DFT results

initially clean TiN(100) with 5.6/nm² of its N exchanged for O, recoil ejection of TiO2 from the surface, 17.42 eV outward normal kick, whole TiO2 moiety with shared ligands, anchored by 3 Ti-N and 8 O-Ti bonds, Ti 0.27 Å below the highest atom, 0.71 nm² cell, 0 K, 1 trajectory
functional: r²SCAN molecular dynamics
TiO2 restoring force (t = 8.35 fs): 4.89 eV/Å
TiO2 restoring force (t = 17.23 fs): 5.60 eV/Å
TiO2 restoring force (t = 26.5 fs): 6.39 eV/Å
TiO2 restoring force (t = 36.37 fs): 5.16 eV/Å
TiO2 restoring force (t = 50.58 fs): 1.91 eV/Å
TiO2 restoring force (t = 63.08 fs): 2.68 eV/Å